Calculated properties

Na2EuP4O12 (P4/nbm) by r2SCAN meta-GGA → net magnetic moment 0.4 μB per atom